Compound & Space group & System & Theory & Result \\
\hline
cobalt nickel boride (Co$_{2}$NiB) & Pnma & (111) slab & r2SCAN meta-GGA & surface energy γ 2.61 J/m^2 \\
RuSi7 & R-3 & (11-20) surface & r2SCAN meta-GGA & surface energy γ 1.31 J/m^2 \\
intermetallic GaAl$_{6}$ & Pbcm & - & r2SCAN, for the best-conducting or the mean polarisation & lowest plasmon energy (best-conducting or mean polarization) 15.13 eV \\
intermetallic AgAuHg & P3m1 & - & r2SCAN+rVV10 & ħω_p,a 7.56 eV; Drude plasma frequency for E ∥ b 7.56 eV; plasma frequency for light polarized along c 7.86 eV; ħω_p (largest principal component) 7.86 eV \\
tin germanide (SnGe) & R$\bar{3}$m & (02$\bar{2}$1) slab & r2SCAN meta-GGA & surface energy γ 0.86 J/m^2 \\
potassium indium selenide (KIn$_{3}$Se$_{3}$) & Pnnm & - & HSE06 hybrid DFT & theoretical direct gap E$_{g}$^dir 1.47 eV; bandgap calculated with spin–orbit coupling (SOC) 1.42 eV \\
zirconium cobalt hydride (ZrCo$_{2}$H$_{4}$) & Fd$\bar{3}$m & - & r2SCAN meta-GGA & largest atomic magnetic moment 0.85 μ_B; spontaneous magnetization 0.44 T; magnitude of the spin polarization at the Fermi level 100 %; energy change from FM to the most stable non-FM ordering 72 meV per magnetic atom \\
Cu$_{2}$SiTe$_{3}$ & Pnma & temperature: 900, bands: hse06, carriers: holes, doping: 19 & AMSET without the carriers' screening of phonons (r2SCAN's bands fitted to HSE06's, with spin-orbit coupling) & thermoelectric power from AMSET for 10¹⁹ holes/cm³ at 900 K 397 uV/K; maximum p-type power factor along the best axis at 900 K from AMSET 26.7 μW/(cm K²); p-type power factor anisotropy at 900 K (AMSET, best-axis peak over worst-axis value at the same doping) 2.1 \\
zinc indium oxide (Zn$_{3}$InO$_{4}$) & I$\bar{4}$2m & spin-orbit: if heavy & isotropic Eliashberg theory in r2SCAN & isotropic Migdal–Eliashberg critical temperature 1.3 K \\
sodium lanthanum technetium oxide (Na$_{2}$LaTcO$_{6}$) & P2$_{1}$ & - & r2SCAN meta-GGA & volumetric mass density 4.84 g/cc; signed distance to the hull of all other phases (positive above) 0 meV atom⁻¹; atomization energy per atom 5.19 eV/atom \\
(111)-oriented intermetallic Nb$_{6}$PtAl surface & Pm$\bar{3}$ & - & r2SCAN meta-GGA & WF 3.93 eV \\
TlYTe2 & R-3m & (10-14) surface & r2SCAN+rVV10 & surface energy γ 0.43 J/m^2 \\